{"compound": "reactant complex of the gas-phase ligand exchange CuI + Al(N(CH3)2)3 → Cu(N(CH3)2) + Al(N(CH3)2)2I", "system": "singlet", "method": "ωB97X-D3(BJ)", "Al–I separation for the bond created by the reaction [Å]": 4.39, "Al-I Mayer bond order (bond formed by the reaction)": 0.03}
{"compound": "the reactant complex of the gas-phase ligand exchange CuI + Al(CH3)2Cl → CuCl + Al(CH3)2I", "system": "singlet", "method": "ωB97X-D3(BJ)", "Al–I separation for the bond created by the reaction [Å]": 2.75, "Al-I Mayer bond order (bond formed by the reaction)": 0.51}
{"compound": "TS for the homogeneous vapor-phase exchange of ligands that converts Ti(CH3)I3 and Al(CH3)3 into Ti(CH3)2I2 and Al(CH3)2I", "system": "singlet path", "method": "ωB97X-D3(BJ)", "d(Al–I) of the forming bond [Å]": 2.80, "Mayer bond order of the forming Al-I bond": 0.30}